Computed values

We ran GGA-PBEsol on the neutral point defect v_O (next to 2 Ti) in orthorhombic TiBaO3 (30 atoms/cell) (remark: doubtful: the moment doesn't fit the electron count, so bands are partly filled on this k-mesh) and found that its total spin magnetic moment of the cell is 1.181 μB and its maximum local spin moment is 0.144 μB.
We ran RS-DDH on the neutral point defect v_As (8-fold site) in Cu2K3RbAs2 (space group Pm) (32 atoms/cell) and found that its total spin magnetic moment of the cell is 1 μB and its maximum local spin moment is 0.033 μB.
We ran r²SCAN on the neutral point defect Ti_i in NbTiF6 (space group Fm-3m) (32 atoms/cell) and found that its total spin magnetic moment of the cell is 16 μB and its maximum local spin moment is 1.954 μB.
When the point defect Pb_Al (site 1 of 2) in Al4GaN2P3 (space group I-4m2) (1 out of 20) is calculated with r²SCAN, the total spin magnetic moment of the cell is 0.926 μB and the maximum local spin moment is 0.156 μB.
We ran GGA-PBEsol on W substituting for V (site 2 of 3) in Ba2V3O9 (space group P21) (1 in 6) and found that its total spin magnetic moment of the cell is 3 μB and its maximum local spin moment is 1.123 μB.
When the point defect Ge_N in AgCNS (space group Pnnm) (1 out of 8) is calculated with r²SCAN, the total spin magnetic moment of the cell is 1 μB and the maximum local spin moment is 0.172 μB.
We ran N12 on the neutral point defect v_Rb (6-fold site) in glaserite-type Ru2NaRb3O8 (42 atoms/cell) and found that its total spin magnetic moment of the cell is 11 μB and its maximum local spin moment is 0.913 μB.
When Ru substituting for V in ZrV2O7 (space group Pa-3) (1 in 8) is calculated with HSE, the total spin magnetic moment of the cell is 1 μB and the maximum local spin moment is 0.588 μB.